Compound  Symmetry  System  Method  Remark  Result
cubic ordered Ga0.25Al0.75P  P-43m  substitutional lithium impurity at the aluminum site, an ordered alloy, with the pure elements as reservoirs  hybrid DFT (HSE06)  not checked against measurements  defect formation enthalpy with the Fermi energy at midgap 2.25 eV; thermodynamically stable charge state at E_F = E_VBM + E_g/2 -2 e; energy of formation for net charge +4 with the electron chemical potential at the VBM 2.19 eV; energy of formation for net charge -1 with the electron chemical potential at the VBM 3.77 eV; energy of formation for net charge -2 with the electron chemical potential at the VBM 4.56 eV
clean (111) surface of aluminum  -  band of the skeletal bend at N bonded to two Al and two C (mixed with the symmetric Al-N stretch of N bonded to two Al and two C; one mode per cell) at the reacting site after the step SiMe3* → SiMe2* + Me* (earlier: SiMe3(NMe2) dissociates at its bond to NMe2), 1.1 nm² cell  r2SCAN+rVV10  the product may have lower forms  fraction of the band's vibrational character from the assigned motion 31 %
Ge(100)-(2×1):H,SH in which every dimer carries one SH and one H and every SH sits on the same side of the row  -  etch step (*Ge)2(*GeH)Ge(SH) + H2O(g) → (*Ge)2(*GeH)Ge(OH) + H2S(g) (H2O replacing SH), at a site where one Ge atom starts bonded to S at 2.26, Ge at 2.45, Ge at 2.46, Ge at 2.50 Å, 1.28 nm² cell  r2SCAN+rVV10  -  zero-point vibrational energy correction to the barrier from the adsorbed state -0.03 eV; zero-point vibrational energy correction to the TS energy, with separated reactants as the zero of energy 0.05 eV; zero-point energy contribution to the adsorption energy prior to reaction 0.08 eV; zero-point energy correction to the reaction energy, from separated reactants to separated products -0.06 eV
wurtzite ZnO with Na on 8.33% of the cation sites and Sc on 8.33% of the cation sites  -  stress-free, one quasi-random Zn40Na4Sc4O48 cell  DFT (r2SCAN)  the same calculation in r2SCAN+rVV10 missed its lab check  optical dielectric constant normal to the c-axis 4.06; ε_∞,∥ 4.11
an extra W atom in amorphous Ta3N5  -  charge +3, Fermi level at mid-gap, mean over cells' lowest sites  HSE06 on r2SCAN geometries  not checked against measurements; a learned potential made the glass; charge or spin leaves the guest in some cells; the glass settled further in some cells; an electronic state is unsure  formation energy with μ_W set to the energy of an isolated W atom -10.92 eV
clean rutile SnO2(110)  -  ordered monolayer of the phosphonic acid C11H23O3P (R-PO(OH)2 → RPO3H* + H*, R = undec-10-enyl, H* on a surface anion), 4.66 molecules per nm², 2 per cell  rev-vdW-DF2  not checked against measurements; sensitive to the slab's thickness; not every molecule is bonded to the surface; protons moved, so the layer isn't quite the equation's product  energy of reaction per attached molecule starting from the unfunctionalised substrate and the gas (negative if downhill) -3.32 eV; energy change per unit area on reaction of the gas with the uncoated surface (negative if energy is released) -15.5 eV/nm²
amorphous In-Ga-Zn oxide (In:Ga:Zn = 2:1:2)  -  In atom (bonded to 5 O at 2.11 to 2.26 Å), defect-free, quenched sample 5  DFT (r2SCAN)  such values missed their lab check, which had only other elements; a learned potential made the glass  ¹¹⁵In quadrupole coupling C_Q (eQV_zz/h) 247 MHz; quadrupole asymmetry parameter η 0.57
reaction Ir(hfac)(CO)2* → Ir(CO)2* + hfac* on Ir(211) precovered with 5.5 CH3 per nm²  -  1.82 nm² cell, hfac: hexafluoroacetylacetonate  rev-vdW-DF2  -  transition-state Ir–O bond length for the bond being broken 3.01 angstrom; imaginary frequency of the transition state (magnitude, rigid slab) 75 cm-1; transition-state net Bader charge of the adsorbate -0.93 e; zero-point energy correction to the forward activation energy -0.02 eV
C dangling bond (backed by three Si, a C adatom over a second-layer C) with B in place of the C near the interface of SiO2 on the polar faces of 4H-SiC  -  0.4 Å into the amorphous SiO2 from interface 1, the Si face, (0001), of 4H-SiC against SiO2  DFT (r2SCAN)  one site in one model; not checked against measurements  passivation reaction energy (negative if exothermic) exchanging atoms with α-rhombohedral B and graphite (Fermi level at mid-gap of 4H-SiC) -1.23 eV
interfacial N dangling bond backed by three Ga, with F added, in Si3N4 on the polar faces of GaN  -  1.0 Å into the GaN from interface 2, the N face, (000-1), of GaN against Si3N4  hybrid DFT (HSE06)  one site in one model; the site was built around H, so may be tight; a lower structure may be missing; the passivant doesn't stay bonded at the defect; the defect moves or rebonds away from this site; its depth differs with its charge; not checked against measurements  E_b (positive = bound) vs. F_i at 4.9 Å depth in GaN, E_F = (E_V + E_C)/2 of GaN 2.14 eV; binding energy of F (positive for bound) referenced to the F interstitial 4.9 Å deep in GaN, E_F at the conduction-band minimum of GaN 1.87 eV
the gas-phase ligand exchange HfCl4 + In(CH3)3 → Hf(CH3)Cl3 + In(CH3)2Cl  -  -  ωB97X-D3(BJ)  -  ΔS_r(T = 298 K, P = 1 bar) 8.3 J/(mol K); ZPE contribution to the enthalpy of reaction -0.3 kJ mol⁻¹
diamond cubic Si  -  defect pair of an iron interstitial and a substitutional gold impurity, charge 0, spin 3/2, about Cs symmetry, nucleus: Si with 4 Si at 2.34 to 2.40 Å and 1 Fe at 2.61 Å, 2.61 Å from the atom with the most spin  r2SCAN on HSE06 geometries  -  atomic spin population (Voronoi partitioning) 0.039 electrons